| crystal | system | functional | remark | result |
|---|---|---|---|---|
| amorphous InGaZnO4 (cooled at 270 K/ps) | O atom (bonded to 2 In and 1 Ga at 1.81 to 2.09 Å), defect-free, quenched sample 4 | HSE06 on r²SCAN geometries | such values missed their lab check; a learned potential made the glass | ¹⁷O quadrupolar coupling constant C_Q 4.73 MHz |
| amorphous In-Ga-Zn oxide (In:Ga:Zn = 1:3:2) | O atom (bonded to 1 In, 1 Ga and 1 Zn; 3.80 Å from the defect) at an O vacancy holding one H (charge +1; as H on metal; the missing O was bonded to 2 Ga and 1 Zn; nearest metals Ga at 1.7 Å, Zn at 1.9 Å, Ga at 2.1 Å, Ga at 2.9 Å and In at 3.5 Å) | HSE06 on r²SCAN geometries | such values missed their lab check; a learned potential made the glass | ¹⁷O quadrupolar coupling constant C_Q 4.54 MHz |
| amorphous In-Ga-Zn oxide (In:Ga:Zn = 4:2:3) | O atom (bonded to 3 In and 1 Ga; 3.95 Å from the defect) at interstitial H (charge -1; as a hydroxyl; nearest metals Zn at 2.6 Å, In at 2.6 Å, In at 2.7 Å, Ga at 2.8 Å and Ga at 3.1 Å) | LAK on r²SCAN geometries | such values missed their lab check; a learned potential made the glass; it may ionize in a larger cell; metals trap two of the electrons, and in HSE06 such forms are almost never as stable as charge +1 | ¹⁷O quadrupolar coupling constant C_Q 2.75 MHz |
| amorphous ternary oxide containing indium and zinc in a mole ratio of 5 to 1 | O atom (bonded to 3 In; 3.21 Å from the defect) at an O vacancy holding one H (charge +1; as H on metal; the missing O was bonded to 4 In; nearest metals In at 2.2 Å, In at 2.3 Å, In at 2.5 Å, In at 2.7 Å and Zn at 2.9 Å) | r2SCAN | such values missed their lab check; a learned potential made the glass | ¹⁷O quadrupolar coupling constant C_Q 4.78 MHz; electric-field-gradient (EFG) asymmetry η 0.41 |
| amorphous form of In2O3 | O atom (bonded to 4 In; 3.31 Å from the defect) at interstitial H (charge +1; as a hydroxyl; nearest metals In at 2.5 Å, In at 2.5 Å, In at 2.6 Å, In at 2.7 Å and In at 2.8 Å) | LAK on r²SCAN geometries | such values missed their lab check; a learned potential made the glass | ¹⁷O quadrupolar coupling constant C_Q -1.59 MHz |
| amorphous ternary oxide containing indium and gallium in a mole ratio of 1 to 2 | O atom (bonded to 1 In and 2 Ga at 1.85 to 2.18 Å), no defects, quench #1 | r2SCAN | such values missed their lab check; a learned potential made the glass | ¹⁷O quadrupolar coupling constant C_Q 4.94 MHz; electric-field-gradient (EFG) asymmetry η 0.61 |
| amorphous form of Ga2O3 | O atom (bonded to 3 Ga at 1.82 to 2.00 Å), no defects, quench #3 | r²SCAN with semicore states | such values missed their lab check; a learned potential made the glass | ¹⁷O quadrupolar coupling constant C_Q 6.00 MHz |
| amorphous indium gallium zinc oxide with an atomic ratio of In:Ga:Zn = 2:1:1 | O atom (bonded to 3 In and 1 Ga; 2.90 Å from the defect) at interstitial H (charge +1; as a hydroxyl; nearest metals Zn at 2.3 Å, In at 2.6 Å, In at 2.7 Å, In at 2.9 Å and In at 2.9 Å) | HSE06 on r²SCAN geometries | such values missed their lab check; a learned potential made the glass | ¹⁷O quadrupolar coupling constant C_Q -2.12 MHz |
| amorphous indium gallium zinc oxide with an atomic ratio of In:Ga:Zn = 3:1:2 | O atom (bonded to 2 In and 1 Ga at 1.84 to 2.10 Å), no defects, quench #4 | r²SCAN with semicore states | such values missed their lab check; a learned potential made the glass | ¹⁷O quadrupolar coupling constant C_Q 4.87 MHz |
| amorphous ternary oxide containing indium and zinc in a mole ratio of 1 to 1 | O atom (bonded to 3 In and 1 Zn at 2.03 to 2.27 Å), no defects, quench #1 | r2SCAN | such values missed their lab check; a learned potential made the glass | ¹⁷O quadrupolar coupling constant C_Q -2.11 MHz; electric-field-gradient (EFG) asymmetry η 0.42 |
| amorphous indium gallium zinc oxide with an atomic ratio of In:Ga:Zn = 10:1:1 | O atom (bonded to 4 In at 2.16 to 2.32 Å), no defects, quench #2 | r2SCAN | such values missed their lab check; a learned potential made the glass | ¹⁷O quadrupolar coupling constant C_Q 2.62 MHz; electric-field-gradient (EFG) asymmetry η 0.13 |
| amorphous ternary oxide containing indium and zinc in a mole ratio of 1 to 3 | O atom (bonded to 1 In and 3 Zn; 2.81 Å from the defect) at an O vacancy holding one H (charge +1; as H on metal; the missing O was bonded to 2 In and 2 Zn; nearest metals Zn at 1.8 Å, Zn at 2.3 Å, In at 2.5 Å, In at 2.6 Å and Zn at 2.8 Å) | r2SCAN | such values missed their lab check; a learned potential made the glass | ¹⁷O quadrupolar coupling constant C_Q 0.95 MHz; electric-field-gradient (EFG) asymmetry η 0.36 |
| amorphous indium gallium zinc oxide with an atomic ratio of In:Ga:Zn = 2:2:1 | O atom (bonded to 3 In and 1 Ga at 1.87 to 2.55 Å), no defects, quench #3 | r2SCAN | such values missed their lab check; a learned potential made the glass | ¹⁷O quadrupolar coupling constant C_Q 3.99 MHz; electric-field-gradient (EFG) asymmetry η 0.88 |
| amorphous ternary oxide containing indium and gallium in a mole ratio of 2 to 1 | O atom (bonded to 3 In and 1 Ga; 3.01 Å from the defect) at an O vacancy holding one H (charge +1; as H on metal; the missing O was bonded to 2 In and 1 Ga; nearest metals In at 2.0 Å, In at 2.1 Å, Ga at 2.8 Å, In at 3.1 Å and Ga at 3.2 Å) | LAK on r²SCAN geometries | such values missed their lab check; a learned potential made the glass; includes a lasting rearrangement of the glass; the sign means little, as η is near 1 | ¹⁷O quadrupolar coupling constant C_Q 1.76 MHz |
| amorphous ternary oxide containing indium and gallium in a mole ratio of 1 to 1 | O atom (neighbours Ga at 1.84 Å (which has 4 O), In at 2.08 Å (6 O), In at 2.10 Å (5 O); 2.47 Å from the defect) at an O vacancy (charge 0; the missing O was bonded to 3 In and 1 Ga; nearest metals Ga at 1.7 Å, In at 2.0 Å, In at 2.5 Å, In at 2.7 Å and In at 3.2 Å) | LAK on r²SCAN geometries | such values missed their lab check; a learned potential made the glass; it may ionize in a larger cell | ¹⁷O quadrupolar coupling constant C_Q 4.98 MHz; electric-field-gradient (EFG) asymmetry η 0.22 |
| amorphous indium gallium zinc oxide with an atomic ratio of In:Ga:Zn = 1:1:2 | O atom (bonded to 1 In, 1 Ga and 2 Zn; 2.65 Å from the defect) at an O vacancy (charge 0; the missing O was bonded to 1 In, 1 Ga and 1 Zn; nearest metals Ga at 1.4 Å, In at 1.8 Å, Zn at 2.4 Å, Zn at 3.2 Å and Zn at 3.3 Å) | HSE06 on r²SCAN geometries | such values missed their lab check; a learned potential made the glass | ¹⁷O quadrupolar coupling constant C_Q -3.51 MHz |
| amorphous indium gallium zinc oxide with an atomic ratio of In:Ga:Zn = 2:1:2 | O atom (bonded to 4 In at 2.20 to 2.36 Å), no defects, quench #3 | LAK on r²SCAN geometries | such values missed their lab check; a learned potential made the glass | ¹⁷O quadrupolar coupling constant C_Q -2.28 MHz |
| amorphous indium gallium zinc oxide with an atomic ratio of In:Ga:Zn = 3:2:1 | O atom (bonded to 1 In, 1 Ga and 1 Zn at 1.86 to 2.13 Å), no defects, quench #1 | LAK on r²SCAN geometries | such values missed their lab check; a learned potential made the glass | ¹⁷O quadrupolar coupling constant C_Q 4.78 MHz |
| amorphous indium gallium zinc oxide with an atomic ratio of In:Ga:Zn = 5:1:6 | O atom (bonded to 2 In and 3 Zn at 2.04 to 2.43 Å), no defects, quench #4 | r2SCAN | such values missed their lab check; a learned potential made the glass | ¹⁷O quadrupolar coupling constant C_Q 1.45 MHz; electric-field-gradient (EFG) asymmetry η 0.83 |
| amorphous ternary oxide containing indium and gallium in a mole ratio of 1 to 5 | O atom (bonded to 1 In and 2 Ga at 1.86 to 2.05 Å), no defects, quench #1 | r2SCAN | such values missed their lab check; a learned potential made the glass | ¹⁷O quadrupolar coupling constant C_Q 5.57 MHz; electric-field-gradient (EFG) asymmetry η 0.28 |